Computed values

Formula, Symmetry, Theory, Remark, Result
SnZn2SiAs4, "I-4, tetragonal", r²SCAN, -, highest zone-centre vibration of the computed cell 375.8 cm⁻¹
TiO2 (titanium dioxide), "Fd-3m, cubic", r2SCAN+D3(BJ), -, highest zone-centre vibration of the computed cell 1015 cm⁻¹
WS3, P6/mmm, PET-MAD-S 1.6 (machine-learned potential), -, highest zone-centre vibration of the computed cell 452.8 cm⁻¹
LaLi2KAs2, "C2/m, monoclinic", PBEsol, -, highest zone-centre vibration of the computed cell 387.2 cm⁻¹
Al5NAs4, "Imm2, orthorhombic", MACE-MPA-0 (machine-learned potential), -, highest zone-centre vibration of the computed cell 597.5 cm⁻¹
Zr2HfS6, "P-31m, trigonal", r2SCAN+D3(BJ), -, highest zone-centre vibration of the computed cell 330.8 cm⁻¹; energy of mixing from HfS2 and ZrS2 in the P-3m1 structure 0.671 meV/atom
Co2GaSc, "I4/mmm, tetragonal", PET-OMat-S (machine-learned potential), -, highest zone-centre vibration of the computed cell 284.2 cm⁻¹
Te5Se3O16, "Pm, monoclinic", r2SCAN+D3(BJ), -, highest zone-centre vibration of the computed cell 891.5 cm⁻¹
TaZrSi, "I4/mmm, tetragonal", PET-MAD-S 1.6 (machine-learned potential), -, highest zone-centre vibration of the computed cell 336.1 cm⁻¹
BaSrAlTaO6, F-43m, r²SCAN, -, highest zone-centre vibration of the computed cell 824.8 cm⁻¹
LiAg3TiSeS3, R3m, SevenNet-0+D3(BJ) (machine-learned potential), -, highest zone-centre vibration of the computed cell 350.4 cm⁻¹
TiHfP, "P4/nmm, tetragonal", MACE-MPA-0 (machine-learned potential), -, highest zone-centre vibration of the computed cell 332.1 cm⁻¹
W3Nb, "Pm-3n, cubic", MACE-MPA-0 (machine-learned potential), -, highest zone-centre vibration of the computed cell 213.3 cm⁻¹; energy of mixing from W and Nb in the Pm-3n structure 77.92 meV/atom
CuAgTiZr, "P4mm, tetragonal", EAM (force field), -, highest zone-centre vibration of the computed cell 247.4 cm⁻¹; energy of mixing from Ti2AgCu and Zr2AgCu in the P4mm structure -17.46 meV/atom
ZnS, R-3m, r2SCAN+D3(BJ), -, highest zone-centre vibration of the computed cell 370.1 cm⁻¹
ordered Si0.625Ge0.375, "Cm, monoclinic", GFN1-xTB (tight binding), -, highest zone-centre vibration of the computed cell 436.0 cm⁻¹; energy of mixing from Si and Ge in the P63/mmc structure -65.73 meV/atom
Sr3As2, P-3m1, PBEsol, -, highest zone-centre vibration of the computed cell 166.8 cm⁻¹
antiperovskite Ca3SnO, Pm-3m, PET-MAD-S 1.6 (machine-learned potential), -, highest zone-centre vibration of the computed cell 353.0 cm⁻¹
Au2AgCd, P4/mmm, PET-MAD-S 1.6 (machine-learned potential), -, highest zone-centre vibration of the computed cell 146.4 cm⁻¹
Na2GeBr3Cl, "Amm2, orthorhombic", HSE06, -, highest zone-centre vibration of the computed cell 198.7 cm⁻¹
ZnNi2Sc3, "P4/mmm, tetragonal", PET-OMat-S (machine-learned potential), -, highest zone-centre vibration of the computed cell 255.2 cm⁻¹
SnCu2BaS3Se, "P1, triclinic", HSE06, -, highest zone-centre vibration of the computed cell 370.4 cm⁻¹
Cd2SnSiAsSb3, P1, r²SCAN, -, highest zone-centre vibration of the computed cell 346.3 cm⁻¹; energy of mixing from Cd2Sn2AsSb3 and Cd2Si2AsSb3 in the C2 structure 2.488 meV/atom
Nb3TaB2C2, "Cm, monoclinic", PET-OMat-S (machine-learned potential), -, highest zone-centre vibration of the computed cell 616.3 cm⁻¹
Hg2Zn3MgO6, "Pm, monoclinic", r²SCAN, -, highest zone-centre vibration of the computed cell 682.2 cm⁻¹; energy of mixing from Zn2HgO3 and Mg2HgO3 in the R-3m structure -0.877 meV/atom
PbCs2Sb2, "Ibam, orthorhombic", LDA, -, highest zone-centre vibration of the computed cell 151.8 cm⁻¹
HgZn2LaSi, "Fmm2, orthorhombic", SevenNet-0 (machine-learned potential), doubtful: it relaxed to a cell whose proportions differ from the given one's by over 8%, highest zone-centre vibration of the computed cell 245.0 cm⁻¹; energy of mixing from LaZn3Si and LaHg3Si in the I4mm structure -11.67 meV/atom
Pt2Sn2S4Te3Se, "Cm, monoclinic", r2SCAN+D3(BJ), -, highest zone-centre vibration of the computed cell 314.8 cm⁻¹; energy of mixing from SnPtS2Te2 and SnPtS2Se2 in the P2/m structure 2.786 meV/atom
Rh2Zn2InScO8, "C2/m, monoclinic", HSE06, -, highest zone-centre vibration of the computed cell 650.2 cm⁻¹; energy of mixing from ScZnRhO4 and InZnRhO4 in the Imma structure 3.845 meV/atom
ordered In0.5Ga0.5As, "P4/nmm, tetragonal", PBEsol, -, highest zone-centre vibration of the computed cell 213.4 cm⁻¹
BaNb2F6, P-31m, optPBE-vdW, -, highest zone-centre vibration of the computed cell 490.4 cm⁻¹
Po3TeCl4, "Cm, monoclinic", r2SCAN+D3(BJ), -, highest zone-centre vibration of the computed cell 263.4 cm⁻¹; energy of mixing from PoCl and TeCl in the C2/m structure -4.112 meV/atom